Crystal, Symmetry, Case, Method, Remark, Result
PbSi5, P3m1, -, LDA, -, average DOS within approximately ±0.2 eV of the Fermi level 0.157 states/eV per atom
LaPt2Si2, No. 129, "(100) face, 8.6 Å thick film", PBE, doubtful, average DOS within approximately ±0.2 eV of the Fermi level 0.333 states/eV per atom
CTe2Ti2, No. 139, "2D sheet, 1L nanosheet", rev-vdW-DF2, -, average DOS within approximately ±0.2 eV of the Fermi level 0.875 states/eV per atom
Ag2GeLi, No. 225, -, PBE, -, average DOS within approximately ±0.2 eV of the Fermi level 0.254 states/eV per atom; average Fermi velocity 9.873 10⁵ m/s